At the HSE06 level, hexagonal CrLiRbO4 [P63] shows a computed band gap of 4.4 eV. According to HSE06, tetragonal SnLa2Te4 [I-42d] has a computed band gap of 1.5 eV. At the r2SCAN level, orthorhombic GaCoMg [Pnma] shows a computed band gap of 0.0 eV. According to HSE06, monoclinic PdAg2Ba2S4 [C2/m] has a computed band gap of 2.5 eV. At the HSE06 level, rhombohedral LaNa3I3Br3 [R3] shows a computed band gap of 4.5 eV. At the r2SCAN level, cubic ZnFe2 [Fd-3m] shows a computed band gap of 0.0 eV. At the HSE06 level, orthorhombic La2SbS5Br [Pnma] shows a computed band gap of 2.1 eV. At the r2SCAN level, tetragonal SnCoSc [P42/mmc] shows a computed band gap of 0.0 eV.